Calculated properties

HSE06+D3(BJ) gives V_S + H near the interface of amorphous HfO₂ on single-layer MoS₂ (at a depth of 1.5 Å in single-layer MoS₂ from interface 1) (remark: one site in one model; the passivant doesn't stay bonded at the defect; its depth differs with its charge; this method missed its lab check) a Fermi contact coupling of 95Mo at the atom carrying the most spin, charge state -1 of 34.4 MHz.